First-principles data

crystal	symmetry	functional	volume [Å³ per atom]
Lu3U2O10	C2/m	r2SCAN+U	12.2
BaSiTeO6	P312	r²SCAN	14.0